Calculated properties

Within r²SCAN, the Ta<sub>W</sub> defect (site 1 of 2) in rhombohedral Mn<sub>3</sub>WO<sub>6</sub> in No. 148 (site fraction 1/4) (remark: not the ground state) is found to have an a-axis length of 8.872 Å, a unit cell dimension c of 10.34 Å, a mean dopant-site bond length (CN = 6) of 1.995 Å and a relative change in volume per atom of -0.885 %.
Pt2CuIn4 in R-3m was studied in PET-OMAD-S (machine-learned potential), where its atomic volume equals 20.5 Å3/atom.
Within r²SCAN+D3(BJ), a neutral H interstitial in Rb2NaAlH6 in Fm-3m (40-atom cell) is found to have a computed max. energy gap near E<sub>F</sub> of 1.861 eV and a computed electronic gap between occupied and empty levels of 0.414 eV.
The (010) surface of orthorhombic Ag<sub>2</sub>Se (silver selenide) in No. 62 (d<sub>slab</sub> = 7.2 Å) was studied in HISS+SOC, where its ionisation energy equals 5.49 eV.
Within r²SCAN, the (100) tetragonal CaMgCu surface in No. 129 (d<sub>slab</sub> = 8.5 Å) is found to have an electron work function of 3.25 eV.
AgSbSe in Pnma was studied in r²SCAN, where its heat of formation equals -0.13 eV atom⁻¹.
The (11-20) surface of ZrV3C4 in R-3m (7.5 Å film) was studied in vdW-DF3-opt1, where its DOS within ~0.2 eV of E<sub>F</sub> equals 0.498 states/eV per atom.
Within r²SCAN, Ru substituting for Zr (site 1 of 4) in Zr5Te6 in P-3m1 (1 in 15) is found to have an a-axis length of 11.82 Å, a unit cell dimension c of 7.124 Å, a mean dopant-site bond length (CN = 6) of 3.043 Å and a relative change in volume per atom of -0.389 %.
The Pd<sub>Ni</sub> defect (next to 8 Au and 4 Ni) in orthorhombic Ni<sub>3</sub>Au<sub>5</sub> in No. 65 (site fraction 1/12) was studied in GGA-PBEsol (remark: doubtful), where its total magnetic moment per cell equals 1.545 μB.
A film with its surfaces parallel to the (100) planes of IrNi<sub>4</sub> (≈8-Å-thick layer, film plane {310} in the underlying cubic frame) was studied in r²SCAN, where its net magnetization equals 0.84 μB/atom.
The neutral V<sub>In</sub> defect (site 5 of 8) in rhombohedral In<sub>8</sub>P<sub>3</sub>As<sub>5</sub> in No. 160 (48-atom supercell) was studied in HSE (remark: doubtful: a hybrid seldom loses a moment, so this one has probably kept a false state from its start), where its computed electronic gap between occupied and empty levels equals 0.000 eV, its total magnetic moment per cell equals 0.006 μB and its maximum local spin moment equals 0.437 μB.
The P<sub>In</sub> defect in cubic InN (indium nitride) in No. 216 (site fraction 1/16) was studied in mBEEF (remark: doubtful), where its substitution energy equals 0.17 eV.
the (100) orthorhombic Ag<sub>3</sub>CuIn surface in No. 62 (d<sub>slab</sub> = 10.5 Å) was studied in DFT-LDA (remark: doubtful: it includes the strain energy of another functional's geometry), where its surface formation energy equals 1.33 J/m2.
Within GGA-PBEsol, the (110) AuCd-type MoPt surface (d<sub>slab</sub> = 8.1 Å) is found to have a DOS within ~0.2 eV of E<sub>F</sub> of 0.957 states/eV per atom.
Within r²SCAN, tetragonal Ag<sub>2</sub>CdGeTe<sub>4</sub> in No. 82 is found to have an atomic volume of 32.3 Å3/atom.
Within optB88-vdW, the (110) cubic V<sub>3</sub>Ir surface in No. 225 (d<sub>slab</sub> = 4.2 Å) is found to have an electron work function of 4.31 eV.
A neutral N interstitial in Mg14AgIn in P4/mmm (32-atom cell, from the pure elements) was studied in HSE (remark: doubtful: it includes the strain energy of another functional's geometry), where its energy of formation equals -1.19 eV.
Within BEEF-vdW, the neutral V<sub>Mg</sub> defect in hexagonal Mg<sub>3</sub>RuRh<sub>2</sub>Sn<sub>3</sub> in No. 189 (27-atom supercell) is found to have a DOS within ~0.4 eV of E<sub>F</sub> of 0.532 states/eV per atom.
Within DD-RSH-CAM, triclinic Lu<sub>2</sub>V<sub>2</sub>SeO<sub>7</sub> in No. 1 (small pair separation) is found to have a computed max. energy gap near E<sub>F</sub> of 3.259 eV, a computed electronic gap between occupied and empty levels of 3.259 eV, a total magnetic moment per cell of 2 μB and a maximum local spin moment of 0.831 μB.
the (100) tetragonal Ba<sub>2</sub>O surface in No. 129 (d<sub>slab</sub> = 10.1 Å) was studied in r²SCAN+SOC (remark: doubtful), where its DOS within ~0.2 eV of E<sub>F</sub> equals 0.803 states/eV per atom.
The Te<sub>Si</sub> defect (site 1 of 2) in orthorhombic SiO<sub>2</sub> (silica) in No. 19 (site fraction 1/8) was studied in r²SCAN+D3(BJ) (remark: doubtful: it includes the strain energy of another functional's geometry), where its substitution energy equals 7.23 eV.
Within GGA-PBEsol, Sc6BiO12 in R-3 is found to have an a-axis length of 9.376 Å and a unit cell dimension c of 8.718 Å.
A film with its surfaces parallel to the (110) planes of NiSe (nickel selenide) (approximately 9 Å thick) was studied in HSE, where its computed band gap equals 0.00 eV.
Al4PAs2Sb in I-4 was studied in PET-OMat-S (machine-learned potential), where its VRH shear modulus G equals 36.97 GPa, its Young's modulus (Voigt–Reuss–Hill average) equals 93.13 GPa, its C11 equals 98.62 GPa, its C12 equals 47.64 GPa, its C13 equals 47.83 GPa and its C33 equals 97.60 GPa.